Relaxed structures from a DFT study of C on Ge's site at the 90° Shockley partial in Ge (Fd-3m)

They can include metastable forms and reference structures, such as a clean host or a free molecule. Learned potentials proposed many of the starting structures, and made any amorphous part.

The defect in the dipole's cell (CGe575), relaxed in r2SCAN:
576
Lattice="19.6666 -19.7399 -0.006 21.9507 19.7399 -0.0039 0 0 16.0607" pbc="T T T"
Ge 17.176 -13.561 0.048
Ge 24.103 -13.559 0.04
Ge 19.49 -12.74 0.037
Ge 26.37 -12.689 0.028
Ge 12.455 -10.287 0.034
Ge 14.793 -9.45 -0.002
Ge 7.807 -6.972 0.045
Ge 10.132 -6.051 0.047
Ge 32.071 6.047 0.048
Ge 34.405 6.949 0.044
Ge 27.417 9.455 -0.005
Ge 29.768 10.251 0.012
Ge 15.834 12.701 0.035
Ge 22.708 12.748 0.038
Ge 18.097 13.581 0.038
Ge 25.021 13.567 0.048
Ge 21.928 -16.856 0.102
Ge 17.242 -16.023 0.073
Ge 10.119 -3.524 0.071
Ge 33.165 -2.981 0.09
Ge 5.273 -2.873 0.116
Ge 36.864 2.879 0.076
Ge 9.037 3.027 0.118
Ge 4.533 3.727 0.103
Ge 17.99 16.038 0.091
Ge 24.915 16.029 0.095
Ge 20.263 16.872 0.102
Ge 39.606 -0.406 0.189
Ge 2.579 0.423 0.203
Ge 4.935 -0.412 0.269
Ge 37.244 0.429 0.258
Ge 32.719 -0.589 0.512
Ge 9.485 0.648 0.55
Ge 30.354 -0.648 1.493
Ge 11.864 0.665 1.491
Ge 16.454 -0.413 1.761
Ge 23.406 -0.402 1.821
Ge 18.818 0.416 1.822
Ge 25.767 0.426 1.758
Ge 29.775 -10.224 1.934
Ge 32.085 -7.085 1.929
Ge 25.229 -6.987 1.937
Ge 20.666 -6.161 1.94
Ge 27.53 -6.181 1.914
Ge 20.779 -3.698 1.897
Ge 27.592 -3.74 1.873
Ge 13.732 -3.629 1.897
Ge 29.904 -3.03 1.86
Ge 16.137 -2.862 1.89
Ge 23.112 -2.854 1.885
Ge 19.116 2.868 1.881
Ge 26.084 2.875 1.889
Ge 12.311 3.047 1.863
Ge 28.48 3.642 1.901
Ge 21.454 3.711 1.888
Ge 14.625 3.755 1.876
Ge 14.68 6.195 1.918
Ge 21.548 6.174 1.938
Ge 16.981 7 1.941
Ge 23.878 6.997 1.948
Ge 10.119 7.101 1.936
Ge 12.431 10.24 1.94
Ge 15.991 -12.743 2.05
Ge 22.951 -12.733 2.04
Ge 15.97 -10.27 2.011
Ge 22.915 -10.276 1.993
Ge 18.3 -9.453 1.995
Ge 11.29 -9.424 2.042
Ge 25.207 -9.433 1.979
Ge 18.336 -6.988 1.951
Ge 11.305 -6.914 2.044
Ge 34.351 -6.228 2.034
Ge 13.664 -6.115 1.958
Ge 28.546 6.126 1.958
Ge 7.848 6.255 2.047
Ge 30.904 6.92 2.043
Ge 16.999 9.446 1.985
Ge 30.922 9.426 2.041
Ge 23.909 9.464 1.993
Ge 19.29 10.291 1.994
Ge 26.24 10.281 2.007
Ge 19.248 12.749 2.04
Ge 26.212 12.753 2.049
Ge 18.447 -16.847 2.099
Ge 20.747 -16.021 2.094
Ge 13.665 -13.581 2.065
Ge 20.656 -13.563 2.051
Ge 6.592 -6.161 2.062
Ge 34.288 -3.789 2.094
Ge 6.508 -3.681 2.106
Ge 36.516 -2.877 2.11
Ge 8.825 -2.773 2.119
Ge 33.379 2.782 2.073
Ge 5.679 2.893 2.123
Ge 35.689 3.686 2.097
Ge 7.904 3.823 2.113
Ge 21.542 13.574 2.052
Ge 21.43 16.032 2.101
Ge 23.723 16.859 2.11
Ge 1.458 -0.417 2.202
Ge 40.722 0.432 2.193
Ge 36.152 -0.427 2.295
Ge 6.044 0.44 2.302
Ge 8.427 -0.329 2.486
Ge 33.776 0.348 2.47
Ge 12.934 -0.312 3.574
Ge 29.28 0.327 3.572
Ge 26.884 -0.413 3.741
Ge 15.335 0.426 3.745
Ge 19.934 -0.416 3.838
Ge 22.288 0.431 3.837
Ge 28.627 -9.442 3.944
Ge 28.63 -7.022 3.926
Ge 30.945 -6.317 3.926
Ge 24.117 -6.145 3.94
Ge 30.952 -3.915 3.892
Ge 17.286 -3.697 3.905
Ge 24.223 -3.685 3.897
Ge 19.647 -2.871 3.901
Ge 26.541 -2.859 3.872
Ge 12.562 -2.762 3.897
Ge 29.651 2.775 3.897
Ge 15.682 2.872 3.874
Ge 22.574 2.886 3.901
Ge 18.005 3.697 3.898
Ge 24.932 3.711 3.903
Ge 11.258 3.931 3.895
Ge 18.097 6.157 3.942
Ge 11.262 6.334 3.931
Ge 13.577 7.038 3.93
Ge 13.577 9.458 3.95
Ge 26.368 -12.691 4.043
Ge 19.462 -10.274 4.008
Ge 26.337 -10.255 3.992
Ge 14.795 -9.447 4.014
Ge 21.773 -9.446 3.995
Ge 14.826 -6.963 3.971
Ge 21.806 -6.985 3.953
Ge 17.181 -6.164 3.954
Ge 25.031 6.177 3.953
Ge 20.407 6.997 3.953
Ge 27.384 6.976 3.969
Ge 20.434 9.46 3.997
Ge 27.414 9.459 4.012
Ge 15.865 10.276 3.994
Ge 22.747 10.284 4.009
Ge 29.754 10.288 4.047
Ge 15.829 12.714 4.044
Ge 21.912 -16.858 4.117
Ge 17.273 -16.017 4.109
Ge 17.178 -13.556 4.064
Ge 24.1 -13.56 4.054
Ge 19.491 -12.737 4.053
Ge 12.456 -10.28 4.05
Ge 7.801 -6.949 4.071
Ge 10.133 -6.044 4.065
Ge 10.12 -3.52 4.088
Ge 33.168 -3.005 4.125
Ge 5.274 -2.879 4.131
Ge 36.917 2.881 4.124
Ge 9.039 3.027 4.131
Ge 32.086 3.528 4.08
Ge 4.522 3.725 4.117
Ge 32.078 6.049 4.06
Ge 34.407 6.957 4.065
Ge 22.709 12.747 4.054
Ge 18.099 13.574 4.056
Ge 25.022 13.567 4.064
Ge 17.997 16.027 4.113
Ge 24.914 16.029 4.111
Ge 20.267 16.869 4.119
Ge 39.616 -0.41 4.211
Ge 2.572 0.421 4.219
Ge 4.932 -0.415 4.284
Ge 37.262 0.423 4.28
Ge 32.718 -0.627 4.555
Ge 9.486 0.648 4.565
Ge 30.345 -0.649 5.504
Ge 11.864 0.666 5.506
Ge 16.455 -0.413 5.779
Ge 23.408 -0.401 5.838
Ge 18.818 0.416 5.842
Ge 25.769 0.427 5.775
Ge 29.775 -10.223 5.949
Ge 32.086 -7.083 5.946
Ge 27.53 -6.18 5.93
Ge 20.78 -3.698 5.913
Ge 27.591 -3.74 5.889
Ge 13.732 -3.629 5.914
Ge 29.903 -3.03 5.875
Ge 16.137 -2.862 5.907
Ge 23.113 -2.854 5.901
Ge 19.115 2.868 5.907
Ge 26.085 2.876 5.903
Ge 12.311 3.047 5.877
Ge 28.482 3.643 5.911
Ge 21.453 3.711 5.921
Ge 14.626 3.755 5.889
Ge 14.68 6.195 5.932
Ge 15.97 -10.27 6.026
Ge 22.915 -10.276 6.009
Ge 18.3 -9.453 6.011
Ge 25.207 -9.432 5.995
Ge 18.336 -6.987 5.967
Ge 25.23 -6.986 5.953
Ge 20.667 -6.16 5.956
Ge 13.664 -6.115 5.975
Ge 28.546 6.127 5.97
Ge 21.548 6.174 5.958
Ge 16.981 7.001 5.954
Ge 23.878 6.997 5.969
Ge 10.119 7.101 5.95
Ge 16.999 9.448 5.995
Ge 23.909 9.463 6.013
Ge 12.431 10.241 5.955
Ge 19.289 10.291 6.01
Ge 26.239 10.279 6.027
Ge 18.446 -16.846 6.138
Ge 20.747 -16.02 6.123
Ge 13.665 -13.581 6.084
Ge 20.657 -13.563 6.067
Ge 15.991 -12.743 6.067
Ge 22.951 -12.733 6.056
Ge 11.29 -9.424 6.06
Ge 11.305 -6.914 6.061
Ge 6.591 -6.16 6.091
Ge 34.354 -6.233 6.056
Ge 34.294 -3.798 6.126
Ge 6.507 -3.681 6.129
Ge 36.519 -2.878 6.127
Ge 8.825 -2.773 6.136
Ge 5.68 2.893 6.133
Ge 35.688 3.685 6.122
Ge 7.904 3.823 6.125
Ge 7.848 6.256 6.061
Ge 30.905 6.92 6.053
Ge 30.922 9.426 6.056
Ge 19.247 12.748 6.06
Ge 26.211 12.752 6.067
Ge 21.542 13.574 6.069
Ge 21.429 16.032 6.121
Ge 23.722 16.859 6.128
Ge 1.458 -0.417 6.223
Ge 40.722 0.431 6.217
Ge 33.376 2.784 6.177
Ge 36.155 -0.428 6.313
Ge 6.045 0.44 6.314
Ge 8.427 -0.329 6.501
Ge 33.778 0.343 6.495
Ge 12.931 -0.313 7.589
Ge 29.289 0.332 7.589
Ge 26.892 -0.409 7.757
Ge 15.331 0.425 7.761
Ge 28.635 -7.017 7.942
Ge 30.95 -6.307 7.942
Ge 30.959 -3.9 7.91
Ge 17.287 -3.697 7.921
Ge 24.225 -3.684 7.912
Ge 19.649 -2.871 7.918
Ge 26.543 -2.855 7.888
Ge 12.56 -2.765 7.913
Ge 19.941 -0.416 7.857
Ge 22.298 0.433 7.858
Ge 29.654 2.783 7.91
Ge 15.675 2.872 7.89
Ge 22.598 2.886 7.928
Ge 17.995 3.699 7.914
Ge 24.972 3.707 7.939
Ge 11.257 3.931 7.909
Ge 11.262 6.333 7.945
Ge 13.577 7.036 7.944
Ge 19.46 -10.276 8.024
Ge 26.34 -10.252 8.007
Ge 14.793 -9.45 8.03
Ge 21.772 -9.447 8.011
Ge 28.631 -9.438 7.959
Ge 14.826 -6.965 7.987
Ge 21.807 -6.985 7.968
Ge 17.18 -6.164 7.97
Ge 24.117 -6.144 7.956
Ge 18.094 6.159 7.957
Ge 25.037 6.174 7.972
Ge 20.405 6.998 7.969
Ge 27.388 6.972 7.985
Ge 13.578 9.455 7.963
Ge 20.432 9.46 8.013
Ge 27.417 9.453 8.031
Ge 15.868 10.267 8.009
Ge 22.744 10.286 8.025
Ge 21.929 -16.856 8.131
Ge 17.24 -16.022 8.145
Ge 17.177 -13.56 8.081
Ge 24.103 -13.558 8.069
Ge 19.491 -12.739 8.068
Ge 26.371 -12.688 8.057
Ge 12.454 -10.287 8.067
Ge 7.805 -6.97 8.097
Ge 10.131 -6.05 8.084
Ge 10.119 -3.524 8.104
Ge 5.273 -2.874 8.148
Ge 9.037 3.027 8.145
Ge 4.534 3.728 8.131
Ge 32.071 6.048 8.073
Ge 34.405 6.95 8.085
Ge 29.765 10.253 8.081
Ge 15.834 12.702 8.06
Ge 22.708 12.748 8.07
Ge 18.098 13.58 8.075
Ge 25.021 13.567 8.08
Ge 17.99 16.036 8.137
Ge 24.915 16.028 8.126
Ge 20.263 16.872 8.138
Ge 33.176 -2.987 8.153
Ge 39.606 -0.406 8.234
Ge 2.579 0.423 8.234
Ge 36.862 2.88 8.172
Ge 32.07 3.537 8.177
Ge 4.936 -0.412 8.3
Ge 37.242 0.426 8.307
Ge 32.731 -0.597 8.59
Ge 9.485 0.648 8.579
Ge 30.365 -0.642 9.519
Ge 11.863 0.666 9.521
Ge 16.452 -0.415 9.793
Ge 25.791 0.435 9.798
Ge 27.532 -6.178 9.945
Ge 20.784 -3.697 9.929
Ge 27.595 -3.736 9.903
Ge 13.73 -3.634 9.929
Ge 29.905 -3.023 9.894
Ge 16.134 -2.865 9.921
Ge 23.119 -2.851 9.918
Ge 23.423 -0.399 9.859
Ge 18.815 0.416 9.855
Ge 19.109 2.869 9.918
Ge 26.148 2.876 9.95
Ge 12.308 3.048 9.892
Ge 21.446 3.712 9.929
Ge 14.622 3.755 9.906
Ge 14.679 6.195 9.948
Ge 15.969 -10.274 10.042
Ge 22.918 -10.274 10.023
Ge 29.774 -10.225 9.964
Ge 18.299 -9.454 10.027
Ge 25.209 -9.43 10.01
Ge 32.086 -7.088 9.959
Ge 18.336 -6.989 9.982
Ge 25.232 -6.984 9.968
Ge 20.668 -6.16 9.972
Ge 13.661 -6.122 9.991
Ge 28.589 3.643 9.978
Ge 28.555 6.119 9.985
Ge 21.548 6.174 9.972
Ge 16.98 7 9.97
Ge 23.879 6.999 9.983
Ge 10.119 7.1 9.965
Ge 16.999 9.446 10.012
Ge 23.907 9.464 10.027
Ge 12.431 10.237 9.969
Ge 19.289 10.291 10.025
Ge 26.238 10.278 10.041
Ge 18.469 -16.844 10.141
Ge 20.763 -16.017 10.129
Ge 13.671 -13.589 10.101
Ge 20.661 -13.56 10.082
Ge 15.994 -12.744 10.081
Ge 22.954 -12.73 10.07
Ge 11.287 -9.439 10.078
Ge 11.303 -6.924 10.079
Ge 6.589 -6.155 10.101
Ge 34.357 -6.248 10.068
Ge 34.298 -3.818 10.134
Ge 6.506 -3.677 10.141
Ge 36.503 -2.856 10.149
Ge 5.683 2.894 10.15
Ge 7.906 3.823 10.141
Ge 7.848 6.255 10.076
Ge 30.929 6.832 10.109
Ge 30.937 9.372 10.1
Ge 19.247 12.748 10.074
Ge 26.211 12.751 10.081
Ge 21.542 13.575 10.084
Ge 21.431 16.032 10.135
Ge 23.723 16.859 10.142
Ge 8.825 -2.772 10.151
Ge 1.465 -0.417 10.235
Ge 40.733 0.433 10.228
Ge 35.611 3.684 10.186
Ge 36.112 -0.395 10.345
Ge 6.046 0.442 10.331
Ge 33.198 2.893 10.422
Ge 8.428 -0.328 10.517
Ge 33.709 0.402 10.574
Ge 12.93 -0.313 11.604
Ge 29.4 0.417 11.603
Ge 26.955 -0.366 11.771
Ge 15.33 0.425 11.775
Ge 30.943 -3.927 11.923
Ge 17.281 -3.706 11.935
Ge 24.242 -3.668 11.926
Ge 19.644 -2.875 11.931
Ge 12.56 -2.764 11.927
Ge 26.567 -2.828 11.902
Ge 19.935 -0.419 11.868
Ge 22.291 0.43 11.867
Ge 15.674 2.872 11.905
Ge 22.584 2.885 11.931
Ge 17.995 3.699 11.928
Ge 24.95 3.71 11.932
Ge 11.257 3.931 11.926
Ge 19.466 -10.27 12.039
Ge 26.337 -10.257 12.022
Ge 14.773 -9.482 12.044
Ge 21.778 -9.441 12.026
Ge 28.627 -9.446 11.974
Ge 14.813 -6.987 12.002
Ge 21.813 -6.978 11.983
Ge 28.627 -7.028 11.956
Ge 30.942 -6.327 11.955
Ge 17.171 -6.177 11.984
Ge 24.126 -6.133 11.97
Ge 30.01 2.898 11.951
Ge 18.094 6.158 11.973
Ge 25.039 6.176 11.984
Ge 11.261 6.334 11.961
Ge 13.577 7.037 11.96
Ge 20.404 6.999 11.983
Ge 27.394 6.968 11.999
Ge 13.577 9.457 11.979
Ge 20.432 9.46 12.027
Ge 27.416 9.451 12.043
Ge 15.868 10.268 12.026
Ge 22.744 10.286 12.039
Ge 21.928 -16.856 12.147
Ge 17.285 -16.011 12.139
Ge 17.185 -13.552 12.095
Ge 24.102 -13.56 12.085
Ge 19.498 -12.732 12.083
Ge 26.369 -12.691 12.073
Ge 12.425 -10.339 12.08
Ge 7.803 -6.959 12.102
Ge 10.131 -6.047 12.096
Ge 10.119 -3.522 12.118
C 32.117 3.572 12.09
Ge 4.533 3.727 12.147
Ge 32.088 5.717 12.087
Ge 34.37 6.868 12.094
Ge 29.759 10.272 12.078
Ge 15.835 12.702 12.077
Ge 22.708 12.748 12.084
Ge 18.097 13.582 12.087
Ge 25.021 13.567 12.094
Ge 17.99 16.039 12.145
Ge 24.915 16.028 12.141
Ge 33.167 -3.046 12.157
Ge 5.273 -2.873 12.162
Ge 39.617 -0.408 12.24
Ge 2.579 0.423 12.249
Ge 36.926 2.896 12.151
Ge 9.037 3.027 12.161
Ge 20.264 16.871 12.15
Ge 4.936 -0.412 12.315
Ge 37.266 0.438 12.309
Ge 32.708 -0.685 12.601
Ge 9.485 0.649 12.595
Ge 30.346 -0.67 13.54
Ge 11.863 0.666 13.536
Ge 16.452 -0.415 13.807
Ge 25.79 0.432 13.795
Ge 20.783 -3.697 13.941
Ge 27.583 -3.747 13.918
Ge 13.73 -3.634 13.942
Ge 29.891 -3.046 13.904
Ge 16.134 -2.866 13.935
Ge 23.119 -2.851 13.929
Ge 23.42 -0.399 13.862
Ge 18.814 0.415 13.869
Ge 19.109 2.868 13.931
Ge 26.148 2.875 13.902
Ge 33.194 2.911 13.875
Ge 12.308 3.048 13.908
Ge 21.446 3.712 13.941
Ge 28.585 3.652 13.908
Ge 14.622 3.755 13.921
Ge 22.916 -10.276 14.039
Ge 29.774 -10.225 13.98
Ge 18.299 -9.454 14.04
Ge 25.207 -9.434 14.025
Ge 32.086 -7.088 13.976
Ge 18.336 -6.989 13.996
Ge 25.228 -6.989 13.983
Ge 20.667 -6.16 13.985
Ge 27.527 -6.186 13.959
Ge 13.661 -6.122 14.003
Ge 28.556 6.124 14.006
Ge 14.679 6.195 13.963
Ge 21.548 6.174 13.985
Ge 30.935 6.824 14.043
Ge 16.98 7 13.986
Ge 23.879 6.999 13.995
Ge 10.119 7.1 13.981
Ge 16.998 9.446 14.029
Ge 23.908 9.465 14.041
Ge 12.431 10.237 13.986
Ge 19.288 10.292 14.04
Ge 20.763 -16.018 14.147
Ge 13.67 -13.589 14.107
Ge 20.66 -13.561 14.097
Ge 15.993 -12.744 14.096
Ge 22.953 -12.732 14.086
Ge 15.968 -10.274 14.056
Ge 11.288 -9.439 14.084
Ge 11.303 -6.924 14.087
Ge 6.589 -6.155 14.113
Ge 34.358 -6.249 14.088
Ge 35.613 3.683 14.088
Ge 7.848 6.255 14.093
Ge 30.941 9.368 14.055
Ge 26.238 10.278 14.054
Ge 19.247 12.749 14.087
Ge 26.212 12.752 14.095
Ge 21.542 13.575 14.098
Ge 21.431 16.032 14.148
Ge 18.469 -16.845 14.154
Ge 34.299 -3.819 14.153
Ge 6.507 -3.677 14.155
Ge 36.504 -2.854 14.152
Ge 8.825 -2.772 14.165
Ge 40.731 0.432 14.24
Ge 5.683 2.894 14.166
Ge 7.906 3.823 14.158
Ge 23.723 16.858 14.157
Ge 1.464 -0.417 14.25
Ge 36.121 -0.39 14.327
Ge 6.046 0.442 14.347
Ge 8.428 -0.328 14.532
Ge 33.729 0.445 14.459
Ge 12.93 -0.314 15.619
Ge 29.285 0.323 15.62
Ge 26.888 -0.413 15.786
Ge 15.331 0.425 15.79
Ge 30.953 -3.91 15.936
Ge 17.287 -3.698 15.949
Ge 24.222 -3.685 15.942
Ge 19.649 -2.871 15.945
Ge 26.54 -2.859 15.918
Ge 12.56 -2.765 15.942
Ge 19.939 -0.416 15.88
Ge 22.296 0.433 15.877
Ge 29.648 2.775 15.948
Ge 15.675 2.872 15.919
Ge 22.599 2.886 15.933
Ge 17.995 3.699 15.942
Ge 24.973 3.708 15.927
Ge 11.257 3.931 15.942
Ge 26.339 -10.254 16.037
Ge 21.771 -9.447 16.04
Ge 28.629 -9.441 15.99
Ge 14.826 -6.966 16.016
Ge 21.805 -6.986 15.998
Ge 28.632 -7.021 15.971
Ge 30.947 -6.314 15.971
Ge 17.18 -6.164 15.999
Ge 24.116 -6.145 15.985
Ge 32.069 3.537 16.041
Ge 18.094 6.158 15.988
Ge 25.038 6.174 15.995
Ge 11.261 6.333 15.977
Ge 13.577 7.036 15.976
Ge 20.405 6.999 15.997
Ge 27.388 6.974 16.014
Ge 13.578 9.456 15.995
Ge 20.432 9.46 16.041
Ge 15.868 10.267 16.043
Ge 19.459 -10.277 16.053
Ge 22.744 10.286 16.054
